[r2SCAN, for the best-conducting or the mean polarisation] WNbSe₄ (space group Pmmn, #59) (remark: above a zero of ε1 at 0.87 eV that is too damped to count): lowest plasmon excitation energy (polarization-averaged or polarized along the best-conducting direction) = 21.40 eV
[r2SCAN+U] (11-23) delafossite RhCuO₂ surface (space group R-3m, #166): γ_surf = 1.66 J/m2